In3AsP2 in Cc, no. 9, interstitial H atom (H_i)
functional: r2SCAN+rVV10 with HSE06 band edges
(+/0) thermodynamic transition level above the valence band edge: 1.06 eV
(+/0) thermodynamic transition level below the conduction band edge: 0.01 eV

ordered Sn0.25Ge0.75O2 in Immm, no. 71, native O interstitial (O_i)
functional: HSE
(+/0) thermodynamic transition level above the valence band edge: 0.81 eV
(+/0) thermodynamic transition level below the conduction band edge: 2.49 eV